| formula | symmetry | case | functional | result |
|---|---|---|---|---|
| InGaP2 | Cm | - | PBE | reciprocal of the direction-averaged inverse hole effective mass 0.171 m0 |
| CdCl2-type CoCl2 | - | 2D slab, 1L | rev-vdW-DF2 | VBM depth below vacuum 6.38 eV |